Calculated properties

At the PBE level, LiSrAl3P4 (P-43m) shows a mh* (harmonic average over directions) of 1.292 mₑ.

According to r2SCAN, a (1 1 0)-oriented CsCl-type CsI surface (Pm-3m) (16.5 Å film) has an electron affinity χ of 1.1 eV. When CsI (Pm-3m) is measured, the electron affinity is 0.1 eV.

According to optB88-vdW, a two-dimensional (2D) nanosheet of HfZrTaS6 (Cm) (1 layer) has a density of states N(E) averaged over approximately EF ± 0.2 eV of 0.319 states/eV per atom.

At the PBE level, the (11-20) surface of InGaZnO4 (R3m) (6.7 Å film) shows an electron affinity χ of 4.8 eV.

At the PBEsol level, the (110) surface of Fe2CoPd (P4/mmm) (7.6 Å film) (remark: doubtful) shows a spin polarization near the Fermi level of -54.44 %.

According to PBEsol, a neutral vacancy on the O sublattice (V_O) in LaOI (P4/nmm) (24-atom cell) has a mean radial displacement of the defect's first coordination shell (positive outward) of 0.069 Å and a max. displacement of host atoms of 0.070 Å.

At the PBEsol level, a (11-20)-oriented CsICl2 surface (R-3m) (12.0 Å film) shows an E_vac − E_VBM of 5.7 eV.

According to PBE, a (0 0 1)-oriented MnNi2Ge2 surface (Cmcm) (9.6 Å film) (remark: doubtful) has a work function φ of 4.5 eV.

According to LDA, a sheet of Ga6TeSe2S3 (remark: doubtful) has an electron affinity χ of 4.3 eV.

At the PBEsol level, a (1 0 0)-oriented Mg3SSeTe surface (Imm2) (8.5 Å film) shows an E_vac − E_VBM of 5.6 eV.

At the PBE+D3 level, As-site Ge (Ge_As) in CuPt-ordered Ga2AsSb (1 in 7) shows a density of states N(E) averaged over approximately EF ± 0.4 eV of 0.130 states/eV per atom.

According to AM05, a neutral vacancy on the C sublattice (V_C) (next to 3 Si and 1 Ti) in TiSiC2 (P3m1) (under -1.5% of biaxial strain in the (0001) plane (on the ordered crystal's own axes), 32-atom cell) has a theoretical E_LUMO − E_HOMO of 0.000 eV.